## N_O in the TaN(001)/m-HfO2(001)/TaN(001) stack, in the m-HfO2 dielectric, 8.9 Å from the terminating plane of the electrode at interface 1, first shell of 3 Hf, density per area 7.5×10¹³ cm⁻²
r²SCAN results
remark: one site in one model; not checked against measurements
formation energy at the electrode's Fermi level (against N2 molecules and O2 molecules): 2.91 eV

## the reaction HCOOH* → CHOH* + O* on Mo(110) precovered with 10.7 F per nm², 1.12 nm² cell
rev-vdW-DF2 results
remark: this method missed its lab check on clean surfaces' barriers; the layer has a lower arrangement that the search missed; the layer rearranges into a higher form than its reference, and a lower one may exist; the barrier may be far too high, as the top wasn't joined to the reactant; any barrier to entering the layer is left out; no saddle, as the path falls straight to the products
energy of the proposed path's top relative to the gas-phase reactant: -0.96 eV

## perovskite-phase SrTiO3 with Ba occupying 3 of the Sr sites in 4 formula units, lowest arrangement found, (001) film at +1% biaxial strain, space group Pmm2
HSE06 on r2SCAN+rVV10 geometries results
remark: not checked against measurements; for one orientation of the dopants
calculated band gap: 3.7 eV

## the gas-phase dissociation IrI⁻ → Ir + I⁻
ωB97M-V//ωB97X-D3(BJ) results
remark: not checked against measurements; a ground state's spin is unsure
dissociation energy at 0 K: 1.52 eV